* bare Cu₂O(111) surface, ligand transfer O* + Hacac → O-H* + acac*, which hands acac to a top Cu atom (originally bonded to 1 O), in-plane supercell area: 1.24 nm2: rev-vdW-DF2//r2SCAN+rVV10 (remark: not checked against measurements) activation energy Ea, referenced to the adsorbed state 0.07 eV, transition-state energy relative to the separated reactants -1.18 eV, reverse reaction barrier -0.01 eV